First-principles data

clean Ru(0001), band of the C-O stretch of CO bonded to Ru (mixed with the C-O stretch of CO bonded to W; one mode per cell) at the reacting site after the step W(CO)6 → W(CO)5* + CO*, 1.0 nm² per periodic cell / r2SCAN+rVV10 (remark: not checked against measurements; the product may have lower forms) / out-of-plane IR intensity per cell 11 km/mol
GaN, defect pair of Ga-site Mn and Ga-site Al, charge -1, spin 5/2, about C1 symmetry, nucleus: Ga with 4 N at 1.90 to 1.96 Å, 3.18 Å from the atom with the most spin / HSE06 / ⁶⁹Ga quadrupole coupling constant -13.3 MHz / electric field gradient asymmetry parameter 0.30 / spin density integrated over the atom's Voronoi cell 0.010 electrons / s contribution to the site's PAW-sphere spin magnetisation 0.002 electrons / PAW-sphere p spin population of the atom 0.002 electrons / d-orbital spin population in the atom's PAW sphere 0.003 electrons